Task: estimate the r²SCAN+rVV10 result for trigonal B5 Hf2 Mg1 Na1 Tb1 (P-3m1, no. 164) (remark: 4f levels left out).
Answer: calculated band gap Eg 0.00 eV

Q: What does HSE06 give for LaTh3CN3 (Pm-3m)?
A: The calculated band gap Eg is 0.00 eV.

Task: estimate the r2SCAN result for hexagonal Al1 Fe5 Zr3 (P63/mcm, no. 193).
Answer: calculated band gap Eg 0.00 eV

Q: What does HSE06 give for monoclinic As3 Sb1 (Cm, no. 8)?
A: The calculated band gap Eg is 0.38 eV.

Task: estimate the rev-vdW-DF2 result for hexagonal gallium(II) oxide (GaO) (P63/mmc, no. 194).
Answer: calculated band gap Eg 0.79 eV

Task: estimate the G0W0 with spin-orbit coupling result for triclinic ordered Zn2In1.5Al1.5SbN6 (P1, no. 1).
Answer: calculated band gap Eg 2.07 eV

Task: estimate the HSE06 result for trigonal Al6 O24 Pb2 Si6 Sn1 (P3, no. 143).
Answer: calculated band gap Eg 5.47 eV

Q: What does HSE06 give for triclinic Ba7 Fe16 Mg1 N32 Sr16 (P1, no. 1)?
A: The calculated band gap Eg is 1.85 eV.

Q: What does an optimally tuned hybrid with spin-orbit coupling give for rhombohedral As2 Ca2 Mg2 Se2 Te3 Zn4 (R3m, no. 160)?
A: The calculated band gap Eg is 1.80 eV.

Experiment gives BeS (F-43m) a band gap of 5.5 eV.
Q: What does HSE06 give for monoclinic beryllium sulphide (BeS) (Cc, no. 9)?
A: The calculated band gap Eg is 3.35 eV.

Task: estimate the r²SCAN+rVV10 result for triclinic ordered Ti3Sn2W1.5Mo0.5O16 (P1, no. 1).
Answer: calculated band gap Eg 2.00 eV

Task: estimate the HSE06 result for Li2La8Si6O25 (P3).
Answer: calculated band gap Eg 5.46 eV